Task: estimate the MS-B86bl result for a gold atom occupying a palladium lattice site in HfPdCuIn (F-43m, No. 216) (1 out of 8) (remark: doubtful: it includes the strain energy of another functional's geometry).
Answer: substitution energy 0.45 eV

Task: estimate the DFT (LDA) result for a gallium atom occupying a molybdenum lattice site in A15 Mo3Si (Pm-3n, No. 223) (1 out of 24) (remark: doubtful: it includes the strain energy of another functional's geometry).
Answer: substitution energy 1.58 eV

Q: What does DFT-PBEsol give for a zirconium atom occupying an indium lattice site in zinc-blende InSb (F-43m, No. 216) (1 out of 16) (remark: doubtful)?
A: The substitution energy is 0.85 eV.

Task: estimate the DFT (LDA) result for a beryllium atom occupying a silicon lattice site (site 3 of 3) in 6H-SiC (1 out of 24) (remark: doubtful: it includes the strain energy of another functional's geometry).
Answer: substitution energy 3.76 eV

Q: What does r2SCAN+D3(BJ) give for a bismuth atom occupying a selenium lattice site (site 3 of 5) in Hf2Sn2S3Se5 (P3m1, No. 156) (1 out of 15)?
A: The substitution energy is 3.15 eV.

Task: estimate the hybrid DFT (HSE06) result for Al substituting for Pb (site 1 of 2) in PbCdSe2 (C2/m) (1 in 12) (remark: doubtful: it includes the strain energy of another functional's geometry).
Answer: substitution energy 0.35 eV

Task: estimate the vdW-DF2 result for a hafnium atom occupying a vanadium lattice site in ZrVGe (I4/mmm, No. 139) (1 out of 10) (remark: doubtful: it includes the strain energy of another functional's geometry).
Answer: substitution energy 0.01 eV

Task: estimate the DFT (r2SCAN) result for a titanium atom occupying a molybdenum lattice site in A15 Mo3Pt (1 out of 24) (remark: doubtful).
Answer: substitution energy -1.21 eV

Q: What does DFT-PBEsol give for a lithium atom occupying a palladium lattice site (5-fold site) in Ca2Pd3AgSb4 (C222, No. 21) (1 out of 9)?
A: The substitution energy is 0.42 eV.

Q: What does DFT (r2SCAN) give for a cadmium atom occupying an indium lattice site in In2SnTe (I-42d, No. 122) (1 out of 16)?
A: The substitution energy is 0.51 eV.

Q: What does SOGGA11 give for a carbon atom occupying a boron lattice site in Mg2Sc2Ir4B (I4/mmm, No. 139) (1 out of 4) (remark: doubtful: it includes the strain energy of another functional's geometry)?
A: The substitution energy is 1.24 eV.

Task: estimate the PET-OMat-S (machine-learned potential) result for Ru substituting for Co in Fe6CoNi5 (P4/mmm) (1 in 4).
Answer: substitution energy 0.58 eV